[HSE06] AlTi2O5 (C2/m): theoretical band gap E_g = 1.58 eV
[r2SCAN+rVV10] cubic Ca3PN (Pm-3m, #221): crystal density = 2.67 g/cm^3, decomposition energy (negative if stable) = 26 meV atom⁻¹, E_coh = 4.25 eV atom⁻¹